Calculated properties

r2SCAN gives Cl on O's site in amorphous In-Ga-Zn oxide (In:Ga:Zn = 2:1:2) (charge -1, as a chloride ion, with two electrons trapped near it, with Cl bonded to Zn at 2.28 Å, In at 2.56 Å, In at 2.63 Å) (remark: a learned potential made the glass; in a larger cell the conduction band may take its electrons) a wavenumber of the highest harmonic normal mode of the defect in a frozen host of 298 cm⁻¹ and a Bader partial charge on that chlorine of -0.66 e.
r2SCAN+rVV10 predicts that the band of the wag of SiH2 bonded to Cl and O (mixed with the scissor of SiH2 bonded to Cl and O; bend of OH bonded to two Al; one mode per cell) at the reacting site after the step O-H* + SiH2Cl2 → O-SiH2Cl* + HCl on (0001)-oriented α-Al2O3 with a hydroxylated surface (15.3 bridging OH sites/nm²) (1.4 nm² supercell) (remark: not checked against measurements; the product may have lower forms) has an integrated IR absorption intensity per cell, polarised along the surface normal of 17 km/mol.